Computed values

Crystal & Symmetry & System & Theory & Remark & Result & observed \\
\hline
orthorhombic CsCr5Se8 & Immm & - & r2SCAN meta-GGA & - & density 5.38 g cm⁻³; energy relative to competing phases 21 meV/atom; cohesive energy 3.68 eV/atom & - \\
monoclinic La3BiS6 & P21/m & gap: HSE06, wavelength: 589, thickness: 500 & r2SCAN+rVV10 with independent particles and HSE06's gap, where absorption reaches 1 per μm & by direct transitions alone, 0.46 eV above the indirect gap & photon energy at α = 1 × 10⁴ cm⁻¹ 2.20 eV & - \\
orthorhombic UReB4 & Pbam & - & r2SCAN meta-GGA & - & density 12.53 g cm⁻³ & - \\
cubic Hg3S2F2 & I213 & - & HSE06 with spin-orbit coupling & - & calculated band gap 3.22 eV & - \\
monoclinic Cs2Cu4ClF11 & P21 & - & r2SCAN meta-GGA & - & heat of formation -2.02 eV/atom & - \\
cubic LaRh4As12 & Im-3 & - & r2SCAN meta-GGA & - & density 7.55 g cm⁻³; energy relative to competing phases 100 meV/atom; cohesive energy 4.10 eV/atom; Fermi-level density of states 0.62 per eV per atom & - \\
trigonal TlAgCdSe2 & P3m1 & - & r2SCAN+rVV10 & - & shear elastic modulus 9.9 GPa; Young's modulus of elasticity 27.3 GPa & - \\
trigonal CsAg3S2 & P-3m1 & - & HSEsol & - & calculated smallest direct band-gap energy Eg,dir 3.15 eV; density 4.64 g cm⁻³; energy relative to competing phases -30 meV/atom & - \\
rhombohedral RbCeTe2 & R-3m & - & DFT (PBE) & - & heat of formation -1.37 eV/atom & - \\
beta-silver(I) telluride & P21/c & - & DFT (PBEsol) & - & heat of formation -0.04 eV/atom & formation enthalpy -36 kJ/mol (monoclinic, 298 K) \\
cubic Cs2HgMnCl6 & Fm-3m & - & r2SCAN+U & - & calculated band gap 1.04 eV & - \\
Rb2TiSe3 & Cmcm & - & HSEsol & - & calculated band gap 1.66 eV & - \\
BaYAgSe3 & Cmcm & - & r2SCAN+rVV10 & - & magnetic moment per atom 0.00 μ_B/atom & - \\
rhombohedral K2Mn3F12 & R3m & - & r2SCAN+U & the magnetic order is undecided & largest site-resolved magnetic moment 4.04 μB; μ0M 0.20 T; energy change from FM to the most stable non-FM ordering -2 meV per magnetic atom & - \\
tetragonal Rb2TiVF11 & I4mm & nonmagnetic calculation & r2SCAN meta-GGA & - & V/N 18.1 Å^3/atom & - \\
CsMnTe2 & C2/c & - & DFT (PBE) & - & calculated band gap 0.07 eV & - \\